{"compound": "AgAl5", "space_group": "P2/m, #10", "system": "titanium substitutional on aluminum (next to 1 Ag and 11 Al), substituted fraction x = 1/30", "method": "DFT (LDA)", "density of states N(E) averaged over approximately E_F ± 0.4 eV [states/eV per atom]": 0.399}
{"compound": "TiSi", "space_group": "Cmmm, #65", "method": "DFT-PBEsol", "density of states N(E) averaged over approximately E_F ± 0.4 eV [states/eV per atom]": 0.603}
{"compound": "MoTaS4", "space_group": "P-6m2, #187", "system": "arsenic substitutional on sulfur (next to 3 Ta), substituted fraction x = 1/16", "method": "PBE+D3(BJ)", "density of states N(E) averaged over approximately E_F ± 0.4 eV [states/eV per atom]": 0.367}
{"compound": "rock-salt ScN", "space_group": "Fm-3m, #225", "method": "DFT-PBEsol", "density of states N(E) averaged over approximately E_F ± 0.4 eV [states/eV per atom]": 0.041}
{"compound": "La6In2CO", "space_group": "P4/mmm", "system": "N substituting for O, 1 in 4", "method": "DFT-r2SCAN", "density of states N(E) averaged over approximately E_F ± 0.4 eV [states/eV per atom]": 0.541}
{"compound": "Li2AuAlAs2", "space_group": "R3m, #160", "system": "cadmium substitutional on lithium (10-fold site), x_Cd = 12.5%", "method": "LDA+SOC", "density of states N(E) averaged over approximately E_F ± 0.4 eV [states/eV per atom]": 0.173}
{"compound": "Ti2AgIn", "space_group": "P4mm, #99", "system": "neutral silver-on-indium antisite, 32-atom supercell", "method": "r2SCAN+SOC", "density of states N(E) averaged over approximately E_F ± 0.4 eV [states/eV per atom]": 0.764}
{"compound": "VSnO4", "space_group": "Cmmm", "system": "neutral O vacancy (next to 1 Sn and 2 V), 24-atom cell", "method": "DFT-PBEsol", "remark": "doubtful", "density of states N(E) averaged over approximately E_F ± 0.4 eV [states/eV per atom]": 0.453}